First-principles data

Task: estimate the MACE-MPA-0 (machine-learned potential) result for 3R-copper aluminum dioxide.
Answer: relative total energy (P3m1 phase taken as zero) -415.4 meV/atom

Task: estimate the GGA-PBEsol result for tetragonal MoWRe2O12 [P4mm] (+0.8% biaxial strain in the (001) plane).
Answer: density of states within about 0.4 eV of the Fermi energy 0.160 states/eV per atom and mean in-plane normal stress in the tension-positive convention 4.236 GPa

Task: estimate the PET-OMat-S (machine-learned potential) result for HfMoCN [P3m1] (-3% biaxial strain in the (0001) plane).
Answer: strain energy Es 43.63 meV/atom and mean in-plane normal stress in the tension-positive convention -21.38 GPa

Q: What does GGA-PBEsol give for rhombohedral ordered Mg0.4Zn0.6O [R3m] (at 3 GPa)?
A: The dilatation ΔV/V is -2.094 %.

Task: estimate the PET-OMat-S (machine-learned potential) result for tetragonal VLi2Se2 [P-4m2].
Answer: V/N 21.4 Å³ per atom

Q: What does GW (G₀W₀@PBE) give for tetragonal CaLi4Se2I2 [P4/mmm] (on the lattice of Li4SrSe2I2)?
A: The calculated band gap is 4.62 eV.

Task: estimate the PET-OMat-S (machine-learned potential) result for tetragonal Al2PbTe4 [I422].
Answer: lowest q = 0 optical phonon frequency ν_opt (minus sign if imaginary) -40.79 1/cm

Task: estimate the MACE-MPA-0 (machine-learned potential) result for monoclinic Al5CuCo [Cm] (-1.2% uniaxial strain along [010]).
Answer: strain energy Es 0.973 meV/atom and longitudinal stress in uniaxial tension (+) or compression (−) -1.875 GPa

Task: estimate the PET-OMat-S (machine-learned potential) result for TaCrN2 [P3m1].
Answer: bulk elastic modulus 200 GPa

Q: What does GGA-PBEsol give for trigonal CoCr2Mn [P3m1]?
A: The E_f is 0.16 eV/atom.

Q: What does HSE06@PBE give for 3R-MoS2 [R3m]?
A: The calculated smallest valence-to-conduction band gap at the same k-point is 2.425 eV.

Task: estimate the GGA-PBEsol result for trigonal ZnMnO2 [P3m1] (spins alternating (0001) planes).
Answer: V/N 12.5 Å³ per atom